C6H8Cl2N2Ni (P2/c, no. 13) by rVV10 => cell volume per atom 10.8 Å³ per atom
VRh6In (P4/mmm, no. 123) by DFT-r2SCAN => cell volume per atom 14.3 Å³ per atom
TiMo4Al (C2/m, no. 12), -0.75% uniaxial deformation along [001] by PET-OMat-S (machine-learned potential) => cell volume per atom 15.7 Å³ per atom
Cu2Al3 (P-3m1, no. 164), under biaxial strain of +1.6% in the (10-10) plane by DFT-PBEsol => cell volume per atom 14.8 Å³ per atom